DFT results

Ag3Cu2(10-11) slab (R-3m, no. 166), 12.0 Å thin film / DFT (LDA) / DOS within ~0.2 eV of EF 0.292 states/eV per atom
BaSiP2O8 (C2/m, no. 12), Sb_P, 1 out of 8 / vdW-DF2 (remark: doubtful: it includes the strain energy of another functional's geometry) / substitution energy 5.54 eV
LiBiF4 (I4_1/a, no. 88), S_F, 1 out of 16 / hybrid DFT (HSE06) / cell parameter a 5.395 angstrom / cell length c 11.41 angstrom / d_avg (doped site to nearest atom) 2.510 angstrom / volume change per atom 5.555 %
TaIr (Pmma), Ge substituting for Ir (site 1 of 2), 1 in 12 / r2SCAN+D3(BJ)-ATM / substitution energy 1.18 eV
ScSbSe(110) slab (P4/nmm, no. 129), 10.7 Å thin film / r2SCAN+rVV10 / surface energy γ 0.61 J/m^2
Hf2InB2(110) slab (Cmmm, no. 65), 12.1 Å thin film / r2SCAN+SOC / DOS within ~0.2 eV of EF 0.339 states/eV per atom
Sc4InSnC2 (P-6m2) / DFT-PBEsol / lowest zone-centre optic mode frequency (negative when imaginary) 57.79 cm^-1
MgLa2GeO6 (R-3, no. 148) / evGW0@r2SCAN / calculated largest energy gap near the Fermi level 7.410 eV / calculated HOMO-LUMO energy gap ΔEHL 7.410 eV
Cd2Zn4STe2Se3 (Cm) / hybrid DFT (HSE06) / formation energy -0.74 eV/atom
Mg3CdS4 (P-43m, no. 215), Ga_Cd, 1 out of 8 / DFT-PBEsol (remark: doubtful: the moment doesn't fit the electron count, so bands are partly filled on this k-mesh) / calculated largest energy gap near the Fermi level 2.331 eV / calculated HOMO-LUMO energy gap ΔEHL 0.000 eV
CaSn2S5(110) slab (P-1, no. 2), 7.7 Å thin film / hybrid DFT (HSE06) / average nearest-neighbour interatomic distance 2.468 angstrom / extent of the slab's atomic coordinates along the surface normal 6.748 angstrom / separation of the closest pair of atoms 2.306 angstrom
Zr2TaRh (P4/mmm, no. 123) / DFT (LDA) / DOS within ~0.2 eV of EF 0.903 states/eV per atom / Fermi-surface average of vF 3.605 10⁵ m/s